Computed values

1. iridium diboride (Pmmn): DFT-r2SCAN lattice parameter a 3.147 angstrom, b 4.523 angstrom, c-axis lattice parameter 4.015 angstrom, crystallographic density D_x 12.43 g/cm³, mean NN distance 1.921 angstrom
2. Y6AlGaN2 (Fm-3m): DFT-r2SCAN lattice parameter a 9.506 angstrom, crystallographic density D_x 5.089 g/cm³, mean NN distance 2.573 angstrom, shortest Ga–X distance (X in the first shell) 3.361 angstrom, distance from Ga to its farthest first-shell neighbor 3.361 angstrom
3. Cs2SnZn2Te4 (C2/m): DFT-HSE06 lattice parameter a 17.10 angstrom, b 4.545 angstrom, c-axis lattice parameter 8.976 angstrom, crystallographic density D_x 5.165 g/cm³, mean NN distance 2.980 angstrom, lattice parameter β (conventional cell) 109.0 deg
4. CsCu2Cl2I (P21/m): DFT-r2SCAN lattice parameter a 7.646 angstrom, b 5.547 angstrom, c-axis lattice parameter 8.798 angstrom, crystallographic density D_x 4.364 g/cm³, mean NN distance 2.595 angstrom, lattice parameter β (conventional cell) 111.0 deg